First-principles data

| crystal | space group | case | functional | largest persistent d-electron local moment in the paramagnet [Bohr magnetons] | largest instantaneous d-shell magnetic moment [Bohr magnetons] |
|---|---|---|---|---|---|
| Ga<sub>3</sub>Rh<sub>4</sub>Cr | R-3m | - | PBEsol+DMFT | 3.691 | 3.882 |
| HfTiI6 | P-31m | neutral Ar interstitial, 24-atom cell | PBEsol+DMFT | 1.747 | 2.039 |
| HfZr2TiN4 | P4mm | - | PBEsol+DMFT | 0.149 | 1.438 |
| (111) Pt<sub>6</sub>Cr<sub>2</sub>B surface | Fm-3m | 9.2 Å slab | PBEsol+DMFT | 4.335 | 4.424 |